We ran rev-vdW-DF2 on Mo(CO)₆* → Mo(CO)₅* + CO* on tetragonal MoSi₂(112) (Si-terminated) with 3.6 N(CH₃)₂/nm² preadsorbed (1.65 nm² surface supercell) and found that its stretched Mo-C bond length in the TS geometry (bond breaking) is 2.46 Å, its magnitude of the imaginary vibrational wavenumber at the saddle point, slab kept rigid is 45 cm⁻¹, its net QTAIM charge on the adsorbate in the transition state is -1.92 e and its ZPE correction to E_a,fwd is -0.05 eV.